Calculated properties

ordered AgTa0.5Nb0.5O3 in R3, rhombohedral was studied in DFT (LDA), where its volume equals 12 Å³ per atom.
SnSi2CGe2 in P3m1 (-3% uniaxial strain along [0001]) was studied in WC, where its volume equals 19 Å³ per atom.
Within DFT-PBE, Li6MnCl8 in Fm-3m, cubic is found to have a volume of 19 Å³ per atom.
Pb3ZrO5 in I4/mcm, tetragonal (at 3 GPa) was studied in DFT-PBEsol, where its change in volume equals -3.858 %.
SnGe in Fmmm (+1.5% shear strain between [010] and [100]) was studied in PET-OMAD-S (machine-learned potential), where its lowest optical phonon at the zone centre (negative if imaginary) equals 42.65 cm⁻¹.
Within PET-MAD-S 1.6+D3(BJ) (machine-learned potential), Na5Cl4Br in R-3m (+2.4% biaxial strain in the (0001) plane, other dimensions held) is found to have an energy relative to the unstrained cell of 4.905 meV/atom and a mean in-plane stress, positive in tension of 1.401 GPa.
PtAs2 in Pnnm, orthorhombic was studied in DFT-r2SCAN, where its density of states within about 0.2 eV of the Fermi level equals 0.088 states/eV per atom.
Within DFT-PBEsol, ordered Ta0.5Nb0.5N in P4/mmm, tetragonal is found to have a formation energy of -1.1 eV per atom.